First-principles data

We ran r²SCAN+SOC on W substituting for Hf in HfNi2ZnAl4 (I4/mmm) (1 in 4) and found that its near-Fermi-level density of states (DOS, window half-width ≈ 0.4 eV) is 0.311 states/eV per atom.
When a tetragonal Pt$_{5}$Al(110) slab (P4/mmm, #123) (7.9 Å thick film) is calculated with r²SCAN, the surface formation energy is 1.9 J m-2.
We ran HSEsol on tetragonal Pr$_{2}$O$_{2}$Te (I4/mmm, #139) and found that its magnetic moment per atom is 0.8 μB/atom.
We ran HSE06 on orthorhombic YGa$_{4}$Al (Pmma, #51) and found that its near-Fermi-level density of states (DOS, window half-width ≈ 0.4 eV) is 0.310 states/eV per atom.
When ε-Ti$_{2}$N (P4$_{2}$/mnm, #136) is calculated with HSE06, the near-Fermi-level density of states (DOS, window half-width ≈ 0.2 eV) is 0.356 states/eV per atom.
We ran SOGGA11 on monoclinic Ba$_{3}$LiZn$_{2}$Cd$_{3}$Ga$_{6}$ (C2, #5) (remark: doubtful: it includes the strain energy of another functional's geometry) and found that its E$_{form}$ is -0.3 eV per atom.
When the (11-20) surface of Mo3Ru2Ni (P-6m2) (6.8 Å film) is calculated with HSE06, the near-Fermi-level density of states (DOS, window half-width ≈ 0.2 eV) is 0.582 states/eV per atom.
We ran PET-OMat-S (machine-learned potential) on orthorhombic Ti$_{8}$Ru$_{6}$CuAg (Fmm2, #42) and found that its bulk modulus B$_{0}$ is 179 GPa.
When a cubic Cs$_{2}$NaTiF$_{6}$(110) slab (Fm$\bar{3}$m, #225) (9.3 Å thick film) is calculated with PBEsol, the surface formation energy is 0.3 J m-2.
We ran HSE06 on a neutral aluminum monovacancy (site 1 of 3) in tetragonal Ba$_{2}$Ag$_{3}$Al$_{4}$Sn (P$\bar{4}$m2, #115) (supercell size: 30 atoms, reference: pure elements) (remark: doubtful: it includes the strain energy of another functional's geometry) and found that its formation energy E$_{f}$ is 0.8 eV.
We ran r²SCAN+rVV10 on P substituting for Se (next to 1 Ta and 2 W) in Ta2NbWSe8 (Pmm2) (1 in 16) and found that its unit cell dimension a is 3.409 Å, its length of lattice vector b is 12.94 Å, its c-axis lattice parameter is 5.937 Å, its mean dopant–neighbour distance over the 3 closest atoms is 2.410 Å and its relative variation of the volume per atom is -0.568 %.
When trigonal CoNi$_{2}$ (P$\bar{3}$m1, #164) is calculated with r²SCAN-L (remark: doubtful: it includes the strain energy of another functional's geometry), the E$_{form}$ is 0.0 eV per atom.